Calculated properties

a mean-field microkinetic model on r2SCAN+rVV10//rev-vdW-DF2 (worse than guessing on published processes) run on AB-type thermal ALD of MoSi2 on silicon-terminated hexagonal MoSi2(10-11) (A = Mo(CO)6, B = SiH2I2), doses: 10 Pa for 2 s then 100 Pa for 10 s, with 5 s purges (remark: this model missed its lab check; the model has no sink for the precursor's carbon, so any that stays limits growth; saturation is unsure, as dense layers rebuild the surface; no growth of MoSi2; that may be false, as this functional puts deposition too far uphill) finished: net Mo loading per cycle at T = 400 °C = 0.00 atoms/nm², net Si loading per cycle at T = 400 °C = 0.00 atoms/nm²
a mean-field microkinetic model on RPBE//rev-vdW-DF2 (worse than guessing on published processes) run on thermal ALD of Mo on Mo(321) using Mo(CO)6 and H2O, doses: 10 Pa for 2 s then 100 Pa for 10 s, with 5 s purges (remark: this model missed its lab check; every site acts as a step edge in the model; the model has no sink for the precursor's carbon, so any that stays limits growth; saturation is unsure, as dense layers rebuild the surface; unlimited, CVD-like growth from an endless supply of gas, with solid C favoured; not yet steady) finished: net Mo loading per cycle at T = 200 °C = 52 atoms/nm²
a mean-field microkinetic model on r2SCAN+rVV10//rev-vdW-DF2 (worse than guessing on published processes) run on thermal ALD cycle MoCl5 → purge → SiH4 → purge → H2 → purge for Mo5Si3 on the Si-terminated (110) surface of Mo5Si3, doses: 10 Pa for 2 s then 100 Pa for 10 s then 100 Pa for 10 s, with 5 s purges (remark: this model missed its lab check; some by-products' volatility is assumed; no growth of Mo5Si3; that may be false, as this functional puts deposition too far uphill; the amount may depend on the film's assumed reach) finished: net Mo loading per cycle at T = 300 °C = 0.00 atoms/nm², net Si loading per cycle at T = 300 °C = 0.00 atoms/nm², net Mo loading per cycle at T = 400 °C = 0.00 atoms/nm², net Si loading per cycle at T = 400 °C = 0.00 atoms/nm²